DFT results

According to DFT (r2SCAN), AlAs3In4Sb2 in Imm2 has a mean atomic volume of 29.9 Å^3/atom. According to TPSS, Mg6Si2NF in Fm-3m (-0.8% biaxial strain in the (111) plane) has an energy relative to the unstrained structure of 0.996 meV per atom and an average in-plane normal stress (+ tensile, − compressive) of -1.199 GPa. According to DFT-PBEsol, GdGePt3 in P4mm (same cell size and shape as ScPt3Ge) has an incompressibility of 151 GPa. At the DFT (LDA) level, Ba2Br2Fe2OSe2 in I4/mmm (remark: doubtful: it includes the strain energy of another functional's geometry) shows a heat of formation of -1.28 eV/atom. According to WC, Ca2Ni9Sr in R-3m has a net spin moment of 0.19 μB per atom. According to SevenNet-l3i5 (machine-learned potential), BaMnP2V in I-4m2 (-2.25% equibiaxial strain in (001), other strain components zero) has an energy relative to the unstrained structure of 10.08 meV per atom and an average in-plane normal stress (+ tensile, − compressive) of -4.007 GPa. According to DFT-PBEsol, CdS2Zn in P4/mmm has an incompressibility of 90 GPa. At the PET-OMat-S (machine-learned potential) level, AgCl6Mo in R-3 shows a heat of formation of -0.93 eV/atom. At the MS-PBEl level, Ir2NpSi2 in P4/nmm (uniaxially strained by +1.5% along [001]) (remark: not the ground state) shows a mean atomic volume of 16.5 Å^3/atom. At the r²SCAN+D4 level, C7H4Cl2O in P21 (+3% biaxial strain in the (001) plane) (remark: doubtful: the result may have an error that comes from the set-up or the analysis) shows a m_e* of 4.73 m0. At the DD-r²SCANH level, hexagonal GaInO3 in P63/mmc (under +1.12% shear between [11-20] and [0001]) shows a theoretical band gap of 4.12 eV. In the lab, unstrained GaInO3 (β-Ga2O3 type, C2/m) shows a band gap of 3.3 eV (approximate). According to BEEF-vdW, TaZrSe2 in P63/mmc has a mean atomic volume of 22.0 Å^3/atom.